DFT results

[r²SCAN] GaN (gallium(III) nitride), Pt atom occupying a Ga lattice site, spin state with total moment 2 μB for defect charge -1 and 1 μB for defect charge -2 (remark: the carrier changes its orbital on the way; one charge would lose its carrier to a band; from an extrapolated curve; such barriers missed their lab check, and real ones can be far lower): classical h⁺ capture barrier (CCD curve crossing, q_initial = -2) = 1.56 eV
[transition-state theory on ωB97M-V//r²SCAN+rVV10] amorphous HfO2 surface with an OH density of 6.7 nm⁻², reaction O-H* + Hf(MeCp)2Me2 → O-Hf(MeCp)2Me* + CH4 (Hf(MeCp)2Me2 = dimethylbis(methylcyclopentadienyl)hafnium), 1.19 nm² surface unit cell, gas-phase pressure of 10 Pa (remark: r2SCAN+rVV10 missed its lab check on sticking probabilities; a higher saddle may lie on the way; an approximate top, which may be no true saddle; crowded by its periodic images; one patch of a glass that a learned potential made): log10(net TOF / s⁻¹) at 150 °C, without competing reactions = -1.6, log10(net TOF / s⁻¹) at 250 °C, without competing reactions = 0.5, log10(net TOF / s⁻¹) at 350 °C, without competing reactions = 0.1, log10(net TOF / s⁻¹) at 450 °C, without competing reactions = -0.3
[transition-state theory on HSE06-D3(BJ)//r²SCAN+rVV10] amorphous SiO2 surface with an OH density of 4.1 nm⁻², reaction O-H* + Hf(OtBu)4 → O-Hf(OtBu)3* + tBuOH (Hf(OtBu)4 = tetrakis(tert-butoxo)hafnium) at a full inhibitor layer of (dimethylamino)trimethylsilane (bound by SiMe3(NMe2) + H* → SiC3H9* + C2H7N; 2.8 per nm²), 1.45 nm² surface unit cell, gas-phase pressure of 10 Pa (remark: not checked against measurements; from a constrained structure, not a true saddle; one patch of a glass that a learned potential made; the slab has a lower form; with estimated vibrations): log10(net TOF / s⁻¹) at 150 °C, without competing reactions = -28.0, log10(net TOF / s⁻¹) at 250 °C, without competing reactions = -24.2, log10(net TOF / s⁻¹) at 350 °C, without competing reactions = -21.6
[GGA-PBEsol] Si_Zr in TiN(111)/o-Hf0.5Zr0.5O2/TiN(111) (O excess of 5.6 nm⁻²), in orthorhombic Hf0.5Zr0.5O2, 3.2 Å from the outermost electrode plane at interface 2, site coordinated by 6 O, areal density 6.3×10¹³ cm⁻² (remark: one site in one model): number of electrons transferred from the defect to the electrode (Bader) = 0.02, qB(Si), the net Bader charge = 3.21 e
[scalar-relativistic LDA] pair of neutral La and W atoms in vacuum, lowest-energy state found, with respect to the isolated atoms (remark: not checked against measurements): interaction energy at a separation of 0.4 Å = 8730.4 eV, interaction energy at a separation of 0.45 Å = 6036.0 eV, interaction energy at a separation of 0.5 Å = 4322.2 eV, interaction energy at a separation of 0.6 Å = 2363.9 eV, interaction energy at a separation of 0.7 Å = 1347.1 eV, interaction energy at a separation of 0.8 Å = 794.0 eV
[optB88-vdW//rev-vdW-DF2] reaction Mo((CH3)3CN)2(N(CH3)2)2* → Mo(CH3C(CH2)(CH3)N)((CH3)3CN)(N(CH3)2)2* + H* on Mo(110) precovered with 11.4 Si per nm², surface cell area 1.75 nm² (remark: the same calculation in rev-vdW-DF2 missed its lab check on clean surfaces' barriers): apparent activation barrier, referenced to the gas-phase reactant = -1.06 eV, difference in gas-referenced transition-state energy between the covered and clean surfaces (covered − clean) = 2.76 eV
[r²SCAN with half a core hole] amorphous In-Zn mixed oxide with a molar In-to-Zn ratio of 1:1, O atom (neighbours Zn at 1.95 Å (which has 5 O), Zn at 1.98 Å (4 O), Zn at 2.07 Å (5 O), In at 2.24 Å (6 O)), no defects, quench #2, broadening = 1 eV, energy calibrated to expt. ZnO peak (remark: such values missed their lab check; a learned potential made the glass): O K-edge absorption threshold (taken at a cross-section of 0.25 Mb) = 531.92 eV, center of gravity of the O K-edge absorption from 528 to 548 eV = 538.58 eV, energy of the 1st of 2 peaks in the oxygen K-edge X-ray absorption spectrum = 534.3 eV, photon energy of O K-edge absorption peak 2 of 2 = 536.9 eV
[LAK on r²SCAN geometries] amorphous InGaZnO_x (In/Ga/Zn molar ratio 5/1/6), O atom (bonded to 1 Ga and 3 Zn; 3.00 Å from the defect) at interstitial H (charge -1; as H on metal; nearest metals Zn at 1.7 Å, In at 2.0 Å, In at 2.6 Å, Zn at 3.0 Å and Ga at 3.1 Å) (remark: such values missed their lab check; a learned potential made the glass; usually not the lowest form at this charge): nuclear quadrupole coupling constant C_Q of ¹⁷O = -2.85 MHz
[LAK on r²SCAN geometries] amorphous In-Ga mixed oxide with a molar In-to-Ga ratio of 3:1, O atom (bonded to 3 In; 3.41 Å from the defect) at an O vacancy (charge +2; the missing O was bonded to 3 In and 1 Ga; nearest metals Ga at 1.9 Å, In at 2.3 Å, In at 2.5 Å, In at 2.5 Å and In at 3.4 Å) (remark: such values missed their lab check; a learned potential made the glass; includes a lasting rearrangement of the glass): nuclear quadrupole coupling constant C_Q of ¹⁷O = 5.74 MHz
[r²SCAN] Ag (elemental silver), vacancy-mediated Ni diffusion on the Ag sublattice, path: the lowest for long-range travel: activation energy for migration = 0.81 eV
[harmonic transition-state theory on RPBE//rev-vdW-DF2] the reaction acac* → CH3C(O)CHC(CH2)O* + H* on Co(0001), acac: acetylacetonate: log10(kf/s⁻¹) at 200 °C = 3.9, log10(kf/s⁻¹) at 300 °C = 5.6, log10(kf/s⁻¹) at 400 °C = 6.8, log10 of the reverse reaction rate per site in s⁻¹ at unit coverages and 300 °C = 6.0
[r²SCAN] amorphous In-Ga-Zn oxide (In:Ga:Zn = 1:4:1), O atom (bonded to 2 In and 1 Ga; 1.58 Å from the defect) at interstitial H (charge -1; as a hydroxyl; nearest metals Ga at 2.4 Å, Zn at 2.6 Å, In at 2.8 Å, In at 2.9 Å and Ga at 3.2 Å) (remark: not checked against measurements; a learned potential made the glass; metals trap two of the electrons, and in HSE06 such forms are almost never as stable as charge +1; without the cell's charged background, about 0.2 eV higher per unit of positive charge; with the core hole its sign may differ): initial-state chemical shift of the O 1s binding energy from its mean in the defect-free film = -0.25 eV, initial-state O 1s core-level binding energy shift relative to the same atom in the defect-free structure = -0.37 eV
[HSE] interstitial O in amorphous In-Ga oxide (In:Ga = 1:5), at a site where it rests at charge 0 as a peroxide ion, with O bonded to Ga at 1.88 Å, In at 2.13 Å, and O bonded to Ga at 1.96 Å, Ga at 1.98 Å (remark: a learned potential made the glass; not checked against measurements, and a related check on crystals missed; a single hole may be bound too weakly; one site in one model): effective correlation energy U = -0.25 eV
[transition-state theory on HSE06-D3(BJ)//r²SCAN+rVV10 with a ωB97M-V cluster correction] β-Si3N4(0001) surface with 6.0 Cl atoms and 6.0 NH groups per nm², etch step (*N)2(*NH)SiCl + HF(g) + HF(g) → (*N)2(*NH)SiF + HCl(g) + HF(g) (HF replacing Cl, with a second HF as the proton's relay), 1.50 nm² surface cell (remark: r2SCAN+rVV10 missed its lab check on barriers): log₁₀ of the surface reaction rate constant k (s⁻¹) from the adsorbed state at 25 °C = -19.2, log₁₀ of the surface reaction rate constant k (s⁻¹) from the adsorbed state at 250 °C = -6.6, log₁₀ of the surface reaction rate constant k (s⁻¹) from the adsorbed state at 600 °C = 0.0
[GGA-PBEsol] wurtzite AlN containing 4.17 at.% chromium relative to total cations, stress-free, single Al46Cr2N48 special quasirandom structure, lowest-barrier path found without constraints for polarization reversal in 48 formula units (remark: not checked against measurements): energy barrier to polarisation reversal, ΔEb = 92.9 meV per formula unit
[rev-vdW-DF2] reaction Rh(Cp)* → Rh(cyclo[CCHCHCHCH])* + H* on Rh(111) (remark: this method missed its lab check): energy barrier for the surface reaction from the adsorbed initial state = 1.13 eV